| Crystal | Case | Theory | Remark | Equilibrium charge state for EF = E_VBM of 4H-SiC [e] | Stable defect charge in the n-type limit (EF = E_CBM) of 4H-SiC [e] |
|---|---|---|---|---|---|
| substitutional oxygen on the carbon site in the vicinity of the polar-face 4H-SiC/SiO₂ interface | 3.6 Å into the 4H-SiC from interface 2, the C face, (000-1), of 4H-SiC against SiO2, at a site bonded to 4 Si | HSE06 | one site in one model; shallow levels aren't counted | 2 | 0.00 |